DFT results

In experiments on unstrained WO3 (monoclinic I (γ-WO3), P21/c), the band gap is 2.79 eV (powder, sheet-like crystals, mainly {002} facets). tetragonal WO3 [P4/ncc] (+1.5% uniaxial strain along [001], other dimensions held) was studied in hybrid DFT (HSE06), where its theoretical bandgap energy equals 2.16 eV.

Within RS-DDH, Ge2S3H2 [R-3] is found to have a theoretical bandgap energy of 4.35 eV.

Within rMS-RPBEl, Li2InICl2 [I-42m] is found to have a directional harmonic mean hole mass ⟨1/mh*⟩⁻¹ of 1.289 m_0.

Cu2Ga2Sn [P-3m1] (on the lattice of Rh2Ga2Sn) was studied in hybrid DFT (HSE06), where its density of states within about 0.2 eV of the Fermi energy equals 0.264 states/eV per atom.